Simulation summary

GaAlSe3, Ge substituting for Ga in a sheet, 1 in 6 by HSE12s → theoretical largest energy gap near the Fermi level 0.988 eV, theoretical energy separation between the highest filled and lowest empty states 0.864 eV, net magnetic moment of the simulation cell (spin only) 1 μ_B, maximum atom-resolved spin moment 0.222 μ_B
zinc-blende indium(III) arsenide in F-43m, No. 216, Nb_{In}, 12.5% Nb-doped by HISS → theoretical largest energy gap near the Fermi level 0.836 eV, theoretical energy separation between the highest filled and lowest empty states 0.836 eV, net magnetic moment of the simulation cell (spin only) 2 μ_B, maximum atom-resolved spin moment 1.433 μ_B [expt.: undoped InAs (zinc blende, F-43m): band gap 0.36 eV]
MgHgZn2Te4 in R3m, No. 160, Al_{Zn} (site 2 of 2), 1 in every 8 substituted by HSE06 (remark: doubtful) → theoretical largest energy gap near the Fermi level 1.114 eV
Ta3NbO10 in Cm, No. 8 by evGW@r²SCAN → theoretical largest energy gap near the Fermi level 3.752 eV, theoretical energy separation between the highest filled and lowest empty states 3.752 eV
CsInBr3 in R-3, No. 148, Cd_{In} (site 1 of 2), 1 in every 6 substituted by r²SCAN → theoretical largest energy gap near the Fermi level 0.329 eV, theoretical energy separation between the highest filled and lowest empty states 0.000 eV
Ba3V4O13 in C2/c by HSE06 → theoretical largest energy gap near the Fermi level 4.680 eV, theoretical energy separation between the highest filled and lowest empty states 4.680 eV
2H-tungsten(IV) selenide, Lu_{W}, 1 in every 8 substituted by PBEsol → theoretical largest energy gap near the Fermi level 0.559 eV, theoretical energy separation between the highest filled and lowest empty states 0.000 eV [expt.: undoped WSe2 (2H, P63/mmc): band gap 1.2 eV (bulk, indirect)]
SrAl2As2 in R-3m by HSE06 → theoretical largest energy gap near the Fermi level 0.616 eV, theoretical energy separation between the highest filled and lowest empty states 0.616 eV
LiBaOH in P4/nmm, No. 129 by r²SCAN+D3(BJ) → theoretical largest energy gap near the Fermi level 2.802 eV, theoretical energy separation between the highest filled and lowest empty states 2.802 eV
CsCd4P3 in P4/mmm, No. 123, V_{P} (q = 0) (4-fold site), calculated in a cell of 32 atoms by HSE06 (remark: doubtful) → theoretical largest energy gap near the Fermi level 0.428 eV, net magnetic moment of the simulation cell (spin only) 1 μ_B
Sn2PtSe6 in P-31m, No. 162 by HSE06 → theoretical largest energy gap near the Fermi level 1.503 eV, theoretical energy separation between the highest filled and lowest empty states 1.503 eV
Sc2GeO5 in C2/c, No. 15 by r²SCAN → theoretical largest energy gap near the Fermi level 4.943 eV, theoretical energy separation between the highest filled and lowest empty states 4.943 eV
tungstenite (tungsten disulphide) in P63/mmc, No. 194, Se_{S}, 1 in every 16 substituted by BEEF-vdW → theoretical largest energy gap near the Fermi level 1.333 eV, theoretical energy separation between the highest filled and lowest empty states 1.333 eV [expt.: undoped WS2 (P63/mmc): band gap 1.4 eV (bulk, indirect)]
Cd3Zn3S4Se2 in P-4m2, No. 115, Te_{Se}, 1 in every 4 substituted by HISS → theoretical largest energy gap near the Fermi level 2.286 eV, theoretical energy separation between the highest filled and lowest empty states 2.286 eV
InAl3P2As2 in Amm2, No. 38 by r²SCAN → theoretical largest energy gap near the Fermi level 1.284 eV, theoretical energy separation between the highest filled and lowest empty states 1.284 eV
Ca6Sn2NF in Fm-3m by MS-B86bl → theoretical largest energy gap near the Fermi level 0.303 eV, theoretical energy separation between the highest filled and lowest empty states 0.303 eV